{"compound": "W(110), with half a layer of O in threefold hollows (2×1)", "system": "surface W atom (bonded to O and 10 W, and to O of the adsorbate; 1.0 Å below the adsorbate-free surface's top heavy atom; one of 2 alike) beside the adsorbed product of the step MoO2Cl2 → MoO2Cl* + Cl*, coverage 0.88 per nm²", "method": "PBEsol ΔSCF on r2SCAN+rVV10 geometries", "remark": "its lab check passed, but had no case like this; the product may have lower forms", "BE(W 4f7/2) relative to the Fermi edge with single-line experimental calibration [eV]": 31.76, "tungsten 4f7/2 core-electron binding energy shift (ΔCEBE) from the same level in the substrate [eV]": 0.37}